DFT results

According to WC, CrPtTe2 [P-3m1] has a density of states within about 0.2 eV of the Fermi energy of 0.640 states/eV per atom, a ⟨v$_F$⟩ of 4.911 10⁵ m/s, a spin polarization P close to the Fermi level of 3.64 % and a maximum local spin moment of 3.415 μB. At the AM05 level, the Pt-Ni-Al compound PtNi$_2$Al$_3$ [Cmmm, No. 65] shows a density of states within about 0.2 eV of the Fermi energy of 0.384 states/eV per atom. At the GGA-PBEsol level, the (100) facet of AlBP$_2$ [C2/m, No. 12] (5.9 Å thick film) shows a density of states within about 0.2 eV of the Fermi energy of 0.233 states/eV per atom. At the r2SCAN meta-GGA level, a (0001) film of Pb (about 15 Å thick, with Ge for the outermost Pb) shows a density of states within about 0.2 eV of the Fermi energy of 0.530 states/eV per atom. At the WC level, the (100) surface of HfMoSi [Pnma] (10.4 Å film) shows a density of states within about 0.2 eV of the Fermi energy of 0.646 states/eV per atom. According to GGA-PBEsol, a (001)-cut slab of iron nickel oxide (Fe$_2$NiO$_3$) (about 13 Å thick, with cobalt in place of the outermost iron) has a density of states within about 0.2 eV of the Fermi energy of 1.262 states/eV per atom, a spin polarization P close to the Fermi level of -86.65 % and a maximum local spin moment of 3.720 μB. According to GGA-PBE, the Rh-Co compound RhCo [P$\bar{6}$m2, No. 187] has a density of states within about 0.2 eV of the Fermi energy of 1.123 states/eV per atom, a ⟨v$_F$⟩ of 3.545 10⁵ m/s, a spin polarization P close to the Fermi level of -21.38 % and a maximum local spin moment of 1.937 μB. At the GGA-PBE level, a (0001)-cut slab of Fe-Co compound FeCo$_2$ (roughly 12 Å in thickness, corresponding to a {111} face of the cubic parent) shows a density of states within about 0.2 eV of the Fermi energy of 1.257 states/eV per atom, a spin polarization P close to the Fermi level of -72.24 % and a maximum local spin moment of 2.461 μB. At the DFT-LDA level, the (11$\bar{2}$0) facet of Ir-Cu compound IrCu [P$\bar{6}$m2, No. 187] (5.3 Å thick film) shows a density of states within about 0.2 eV of the Fermi energy of 1.043 states/eV per atom. According to vdW-DF-cx, a 2D form of CIY [C2/m, No. 12] (1-layer-thick film) has a density of states within about 0.2 eV of the Fermi energy of 0.280 states/eV per atom. At the PBE+D3(BJ) level, a (101)-cut slab of Ag-In compound AgIn$_2$ (about 9 Å thick, with magnesium in place of the outermost indium) (remark: doubtful) shows a density of states within about 0.2 eV of the Fermi energy of 0.346 states/eV per atom. According to GGA-PBE, the (001) surface of Ru2Al3 [I4/mmm] (7.1 Å film) (remark: doubtful) has a density of states within about 0.2 eV of the Fermi energy of 0.220 states/eV per atom. According to r2SCAN meta-GGA, the (001) surface of TiGeSi [C2/c] (10.8 Å film) has a density of states within about 0.2 eV of the Fermi energy of 0.578 states/eV per atom. At the r2SCAN meta-GGA level, the (111) facet of L12 Al$_3$Sc [Pm$\bar{3}$m, No. 221] (11.8 Å thick film) shows a density of states within about 0.2 eV of the Fermi energy of 0.426 states/eV per atom. According to vdW-DF-C09, the (001) surface of Fe2Co2Ni [C2/m] (16.4 Å film) has a density of states within about 0.2 eV of the Fermi energy of 1.074 states/eV per atom, a spin polarization P close to the Fermi level of -66.63 % and a maximum local spin moment of 3.017 μB. According to GGA-PBEsol, a (110)-cut slab of Fe-Rh compound FeRh (about 11 Å thick, with magnesium in place of the outermost iron) has a density of states within about 0.2 eV of the Fermi energy of 0.644 states/eV per atom, a spin polarization P close to the Fermi level of -35.04 % and a maximum local spin moment of 3.235 μB. According to GGA-PBE, the (010) facet of iridium telluride (IrTe$_2$) [C2/m, No. 12] (8.0 Å thick film) has a density of states within about 0.2 eV of the Fermi energy of 0.461 states/eV per atom. According to GGA-PBE, the Co-Sn compound CoSn$_2$ [I4/mcm, No. 140] has a density of states within about 0.2 eV of the Fermi energy of 0.484 states/eV per atom. According to GGA-PBE, the (111) facet of Co-Cu compound CoCu$_3$ [Pm$\bar{3}$m, No. 221] (4.1 Å thick film) has a density of states within about 0.2 eV of the Fermi energy of 1.134 states/eV per atom, a spin polarization P close to the Fermi level of -71.25 % and a maximum local spin moment of 1.561 μB. According to GGA-PBE, the (001) surface of C49 TiSi2 [Cmcm] (8.9 Å film) has a density of states within about 0.2 eV of the Fermi energy of 0.342 states/eV per atom. According to GGA-PBE, the (11$\bar{2}$0) facet of Ag-Al compound AgAl [P$\bar{6}$m2, No. 187] (4.5 Å thick film) (remark: doubtful) has a density of states within about 0.2 eV of the Fermi energy of 0.533 states/eV per atom. At the revPBE level, a (001) film of Ba2IrO4 (about 13 Å thick (on the ordered crystal's own axes), with Pb for the outermost Ba) shows a density of states within about 0.2 eV of the Fermi energy of 0.600 states/eV per atom. According to GGA-PBEsol, the (100) facet of 2H AlCu$_3$ martensite (6.3 Å thick film) has a density of states within about 0.2 eV of the Fermi energy of 0.426 states/eV per atom. According to GGA-PBE, the (110) facet of rock-salt InP [Fm$\bar{3}$m, No. 225] (5.9 Å thick film) has a density of states within about 0.2 eV of the Fermi energy of 0.688 states/eV per atom. At the GGA-PBEsol level, CNNbV [P3m1, No. 156] shows a density of states within about 0.2 eV of the Fermi energy of 0.647 states/eV per atom, a ⟨v$_F$⟩ of 2.816 10⁵ m/s, a Voigt–Reuss–Hill shear modulus of 177.6 GPa, an aggregate Young's modulus Y (VRH) of 447.7 GPa, a stiffness matrix element C11 of 534.6 GPa and a stiffness matrix element C12 of 208.7 GPa. At the PBE+D3(BJ) level, the (001) facet of copper arsenide (Cu$_2$As) [P4/nmm, No. 129] (11.9 Å thick film) shows a density of states within about 0.2 eV of the Fermi energy of 0.419 states/eV per atom. According to r2SCAN+rVV10, the (100) facet of titanium nickel silicide (TiNiSi$_2$) [Pmn2$_1$, No. 31] (5.7 Å thick film) has a density of states within about 0.2 eV of the Fermi energy of 0.714 states/eV per atom. According to GGA-PBE, the (11$\bar{2}$0) facet of CNNbTi [R3m, No. 160] (4.6 Å thick film) has a density of states within about 0.2 eV of the Fermi energy of 0.491 states/eV per atom. At the PBE+D3(BJ) level, a 2D form of vanadium tin selenide (VSnSe$_4$) [P2/m, No. 10] (1-layer-thick film) shows a density of states within about 0.2 eV of the Fermi energy of 0.505 states/eV per atom, a spin polarization P close to the Fermi level of 62.55 % and a maximum local spin moment of 1.044 μB. According to GGA-PBEsol, the (100) surface of HfTiN [Cmmm] (7.0 Å film) has a density of states within about 0.2 eV of the Fermi energy of 0.713 states/eV per atom. According to GGA-PBEsol, the (11$\bar{2}$0) facet of scandium indium carbide (ScIn$_3$C$_3$) [P$\bar{6}$m2, No. 187] (3.8 Å thick film) has a density of states within about 0.2 eV of the Fermi energy of 0.491 states/eV per atom. According to r2SCAN+rVV10, the (001) facet of Mg-Cu-Al compound MgCuAl$_2$ [Cmcm, No. 63] (14.1 Å thick film) has a density of states within about 0.2 eV of the Fermi energy of 0.346 states/eV per atom.